## SrFe12O19 (P63/mmc)
r2SCANh results
formation energy per atom: -1.92 eV atom⁻¹